Compound; Symmetry; Case; lab value; Method; Remark; Result
NiO; P4/nmm; -; -; DFT-LDA; -; DOS near EF (about ±0.4 eV) 0.903 states/eV per atom
Nb2HfPb3O9; Cmmm; -; -; LAK; -; DOS near EF (about ±0.4 eV) 0.307 states/eV per atom
WMo3N4; Fmm2; -; -; r2SCAN meta-GGA; -; "DOS near EF (about ±0.4 eV) 0.423 states/eV per atom; ΔE relative to the C2/m configuration -0.028 meV/atom"
Nb2TiVO8; Cm; -0.75% uniaxial strain along [010]; -; DFT (PBEsol); doubtful: the average over energy may be far from the value at the Fermi level itself, and can even change the other way; "DOS near EF (about ±0.4 eV) 0.401 states/eV per atom; DOS spin polarization near EF 59.21 %"
SnSi5C4Ge2; P3m1; -; -; TPSS; -; DOS near EF (about ±0.4 eV) 0.157 states/eV per atom
Sn3VS6Se2; P2/m; +1.6% (001) biaxial strain, out-of-plane dimension fixed; -; DFT-LDA; -; "DOS near EF (about ±0.4 eV) 0.394 states/eV per atom; DOS spin polarization near EF 41.26 %; largest local magnetic moment (spin contribution) 0.858 Bohr magnetons"
BiWO4; I41/a; -; -; LAK; -; DOS near EF (about ±0.4 eV) 0.421 states/eV per atom
ScB3N4; Amm2; lattice fixed to that of AlB3N4; -; DFT-LDA; -; DOS near EF (about ±0.4 eV) 0.138 states/eV per atom
Cu6SeS5; Cm; -2.4% biaxial strain in the (010) plane; -; DFT (PBEsol); -; "DOS near EF (about ±0.4 eV) 0.369 states/eV per atom; E_strained − E_unstrained 9.600 meV/atom"
TaNbN2; P-6; +1% uniaxial strain along [0001]; -; PBE+rVV10L; -; DOS near EF (about ±0.4 eV) 0.129 states/eV per atom
TaNb2Co3; P4/mmm; spins ferromagnetic; -; DFT-LDA; -; "DOS near EF (about ±0.4 eV) 1.625 states/eV per atom; largest local magnetic moment (spin contribution) 0.003 Bohr magnetons"
Ni2CoB3; Amm2; +1% isotropic strain within the (001) plane; -; DFT (PBE); -; "DOS near EF (about ±0.4 eV) 0.413 states/eV per atom; E_strained − E_unstrained 2.226 meV/atom; ⟨σ∥⟩ (tension positive) 4.333 GPa"
Mo4Se3Te5; Pm; -1% biaxial strain in the (001) plane; -; DFT (PBE); -; DOS near EF (about ±0.4 eV) 0.333 states/eV per atom
MoO2; Fd-3m; lattice fixed to that of MnO2; -; r2SCAN meta-GGA; -; DOS near EF (about ±0.4 eV) 0.552 states/eV per atom
Re2Sn2S7Se; Pm; -; -; r2SCAN+rVV10; -; DOS near EF (about ±0.4 eV) 0.333 states/eV per atom
NiAs-type CrTe; -; alternating spin-up and spin-down (10-10) planes; CrTe (NiAs type, P63/mmc): ordered moment = 2.45 μB (for Cr); DFT (PBEsol); -; "DOS near EF (about ±0.4 eV) 0.678 states/eV per atom; largest local magnetic moment (spin contribution) 3.255 Bohr magnetons; energy relative to the FM-initialized state 74.40 meV per Cr atom"
AlFe2Mo; I4/mmm; -; -; DFT-LDA; -; "DOS near EF (about ±0.4 eV) 0.870 states/eV per atom; largest local magnetic moment (spin contribution) 0.725 Bohr magnetons"
Pt3VS8; P2/m; -; -; PBE+D3(BJ); -; "DOS near EF (about ±0.4 eV) 0.337 states/eV per atom; DOS spin polarization near EF 62.15 %; largest local magnetic moment (spin contribution) 1.247 Bohr magnetons"
Zr5HfN6; P-6m2; sheared by +0.75% between the [0001] and [1-100] axes; -; DFT (PBE); -; DOS near EF (about ±0.4 eV) 0.263 states/eV per atom
V3HfO8; Cmmm; -; -; WC; -; "DOS near EF (about ±0.4 eV) 0.423 states/eV per atom; DOS spin polarization near EF 90.99 %; largest local magnetic moment (spin contribution) 0.923 Bohr magnetons"
Zr4Co2In5; P2/m; -1.5% biaxial strain in the (001) plane; -; DFT (PBEsol); -; "DOS near EF (about ±0.4 eV) 0.547 states/eV per atom; E_strained − E_unstrained 5.372 meV/atom; ⟨σ∥⟩ (tension positive) -2.802 GPa"
Al4W9Ti3; C2; +1.6% isotropic strain within the (001) plane; -; revTPSS; -; DOS near EF (about ±0.4 eV) 0.725 states/eV per atom
Hf4ZrNbN6; P3m1; +1.5% biaxial strain in the (0001) plane; -; DFT (PBE); -; "DOS near EF (about ±0.4 eV) 0.333 states/eV per atom; E_strained − E_unstrained 6.650 meV/atom; ⟨σ∥⟩ (tension positive) 5.965 GPa"
Co5Rh2Ru2Ta3; Pmm2; -1.5% isotropic strain within the (001) plane; -; DFT (PBE); -; "DOS near EF (about ±0.4 eV) 0.989 states/eV per atom; E_strained − E_unstrained 6.842 meV/atom; ⟨σ∥⟩ (tension positive) -5.557 GPa"